First-principles data

crystal, symmetry, system, functional, surface energy [J m-2]
chalcopyrite AgGaSe₂ (110), -, 6.4 Å film, PET-MAD-S 1.6+D3(BJ) (machine-learned potential), 0.5
AlBP₂ (112̄0), No. 156, 10.5 Å film, GGA-PBEsol, 0.6
HfZrN2, P-6m2, "(11-20) surface, 9.4 Å film", GGA-PBEsol, 2.8
rock-salt SnSb, Fm-3m, "(001) surface, 12.2 Å film", SevenNet-l3i5 (machine-learned potential), 0.2